Task: estimate the PBEsol result for SnNi3Sc4 in C2/m.
Answer: density of states within about 0.4 eV of the Fermi level 0.701 states/eV per atom

Task: estimate the r²SCAN+rVV10 result for a Co-for-Ni substitution in Ni2Sc2O7 in Fd-3m (1 in 8).
Answer: substitution energy -0.4 eV

Task: estimate the r2SCAN result for a neutral Ta-site vacancy in Ru2WNbTa2 in Cmmm (24-atom cell, from the pure elements).
Answer: formation energy 2.7 eV

Q: What does PET-OMAD-S (machine-learned potential) give for ullmannite-type BiIrTe?
A: The volume is 23 Å³/atom.

Task: estimate the r2SCAN result for Nb3TiSi2 in Fmm2.
Answer: formation energy -0.7 eV/atom

Task: estimate the r2SCAN result for the (010) RhFeS4 surface in P21/c (11.0 Å film).
Answer: electron affinity 4.7 eV

Task: estimate the r2SCAN result for the (100) AlAu surface in P4/nmm (10.6 Å film).
Answer: mean distance to the nearest neighbour 2.569 Å, distance between the film's outermost nuclei 8.791 Å and shortest distance between two atoms 2.560 Å

Task: estimate the PET-OMat-S+D3(BJ) (machine-learned potential) result for a Cl-for-S substitution (next to 2 Cd and 2 Zn) in Zn3CdMg2S6 in Cm (1 in 12).
Answer: substitution energy 0.7 eV

Q: What does vdW-DF2 give for Au substituting for Co in CoPtGe2 in P21/m (1 in 8)?
A: The density of states within about 0.4 eV of the Fermi level is 0.357 states/eV per atom.

Q: What does PET-OMat-S (machine-learned potential) give for an As-for-S substitution (next to 2 Hg, 1 Mg and 1 Zn) in ZnHg2Mg2S5 in Cm (1 in 15)?
A: The substitution energy is 1.8 eV.

Q: What does r²SCAN+rVV10 give for the (110) Al5Ni2Pt2Ru surface in P4mm (4.2 Å film)?
A: The density of states within about 0.2 eV of the Fermi level is 0.511 states/eV per atom.

Task: estimate the PBEsol result for AlIn2Te4 in I-42m.
Answer: lattice constant a 6.942 Å and lattice constant c 9.833 Å

Task: estimate the PBEsol result for the (100) NbTi2CN2 surface in I4mm (6.1 Å film).
Answer: density of states within about 0.2 eV of the Fermi level 0.455 states/eV per atom

Task: estimate the AM05 result for an As-for-Sn substitution in Sn2AlLa9 in P4/mmm (1 in 4) (remark: doubtful: it includes the strain energy of another functional's geometry).
Answer: substitution energy -0.2 eV

Task: estimate the HSE06 result for the (110) W3Ti surface in Fm-3m (6.7 Å film).
Answer: density of states within about 0.2 eV of the Fermi level 0.771 states/eV per atom

Task: estimate the HSE12 result for the (11-20) Al2In3N2P3 surface in R3m (3.8 Å film).
Answer: computed band gap 3.1 eV